DFT results

Crystal, Space group, Case, expt., Method, Result
VSnS2Se2, P3m1, (0001)-plane biaxial strain: +0.8%, -, r²SCAN+D3(BJ), unit-cell parameter a 3.604 angstrom; unit-cell edge length c 11.83 angstrom; ρ 4.890 g/cc; mean NN distance 2.525 angstrom; min. V–1NN distance 2.400 angstrom; largest V–ligand distance in the first coordination shell 2.581 angstrom
ZrNBr, -, "sheet, -1% biaxial strain in its plane", -, RPBE, IP 6.25 eV
CsNaNiF4, I4mm, -, -, SevenNet-0 (machine-learned potential), second-order elastic constant C44 8.04 GPa
LaGa2, P6/mmm, -, "a = 4.32, c = 4.4 Å (AlB2 type)", DFT-PBEsol, ρ 6.676 g/cc; mean NN distance 2.744 angstrom; unit-cell parameter a 4.274 angstrom; unit-cell edge length c 4.378 angstrom; mean distance between the gallium site and the 3 closest atoms 2.467 angstrom